β-phase Si3N4(0001) with surface densities of 6.0 nm⁻² for fluorine and 6.0 nm⁻² for NH, ligand transfer F* + AlCl3 → Cl* + AlFCl2, which hands Cl to a top Si atom (originally bonded to 3 N and 1 F), surface unit cell of 1.50 nm²
functional: RPBE//r²SCAN+rVV10
remark: not checked against measurements
adsorption energy before reaction (negative if bound): -0.07 eV
reaction energy (from the separated reactants to the separated products): 0.48 eV
reaction energy (from the separated reactants to the adsorbed products, before desorption): 0.35 eV
desorption energy of the gaseous product: 0.13 eV

HfO2 (Pca21, #29), iron incorporated on the hafnium sublattice
functional: HSE06
remark: this charge state isn't settled
distance from the Fe atom to its nearest neighbour, O (charge +4): 1.78 Å
displacement of the Fe atom from the lattice site (charge +4): 0.50 Å
distance from the Fe atom to its nearest neighbour, O (charge 0): 1.80 Å
displacement of the Fe atom from the lattice site (charge 0): 0.30 Å
distance from the Fe atom to its nearest neighbour, O (charge -1): 1.93 Å
displacement of the Fe atom from the lattice site (charge -1): 0.18 Å